Computed values

At the hybrid DFT (HSE06) level, AuSi7C8 (P1, triclinic) (pair in the middle configuration) (remark: doubtful: it includes the strain energy of another functional's geometry) shows a defect–defect interaction energy (negative if attractive) of 0.473 eV.
According to DFT (r2SCAN), Sn substituting for Ga (next to 1 As and 3 P) in InGa3P3As (Amm2) (1 in 12) (remark: doubtful) has a ΔE_sub of 1.79 eV.